Calculated properties

| formula | system | method | remark | log10(rate/s⁻¹) per free site, from the gas at 1 Torr and 150 °C | log10(rate/s⁻¹) per free site, from the gas at 1 Torr and 250 °C | log10(rate/s⁻¹) per free site, from the gas at 1 Torr and 350 °C | log10 of the unimolecular rate constant in s⁻¹ at 150 °C, adsorbed state to transition state | log10 of the unimolecular rate constant in s⁻¹ at 250 °C, adsorbed state to transition state | log10 of the unimolecular rate constant in s⁻¹ at 350 °C, adsorbed state to transition state |
|---|---|---|---|---|---|---|---|---|---|
| amorphous SiO2 with 4.1 F/nm² | ligand transfer F* + SiCl3(CH3) → Cl* + SiFCl2(CH3), which hands Cl to a top Si atom (originally bonded to 3 O and 1 F), in-plane supercell area: 1.45 nm2 | transition-state theory on ωB97M-V//r²SCAN+rVV10 with a CCSD(T) cluster correction | r2SCAN+rVV10 missed its lab check on barriers; one patch of a glass that a learned potential made; the surface is metastable, as it has a lower form | -20.0 | -16.1 | -13.5 | -14.3 | -9.3 | -6.0 |